Calculated properties

Formula & Case & Theory & Remark & ⁷¹Ga C_Q [MHz] \\
\hline
amorphous InGaZnO4 & Ga atom (bonded to 5 O; 3.82 Å from the defect) at an O vacancy (charge +2; the missing O was bonded to 2 In and 1 Zn; nearest metals Zn at 2.1 Å, In at 2.2 Å, In at 2.4 Å, Ga at 3.1 Å and Ga at 3.4 Å) & HSE06 on r2SCAN geometries & such values missed their lab check; a learned potential made the glass & -26.5 \\